## Zr6CP2 [C2/m]
DFT-r2SCAN results
mean imaginary dielectric constant ε₂ due to interband transitions at wavelengths of 800 to 2500 nm: 28